Task: estimate the PET-OMAD-S (machine-learned potential) result for Ga₅InSb₆ in P3m1, trigonal.
Answer: formation energy -0.10 eV per atom